According to r²SCAN, Au2CuSn (R3m) has an elastic shear modulus of 7.9 GPa, a Young modulus of 23.2 GPa, a lateral contraction ratio ν of 0.46, a theoretical density of 12.6 g/cm^3, a B of 101 GPa and a universal elastic anisotropy (AU) of 16.